Calculated properties

## BaCaZnBiAs (space group Cmc21, #36)
mBEEF results
remark: doubtful: it includes the strain energy of another functional's geometry
energy of mixing ΔE_mix (reference states: BaCaZnBi2 and BaCaZnAs2, both in space group Cmc21): 24.01 meV atom⁻¹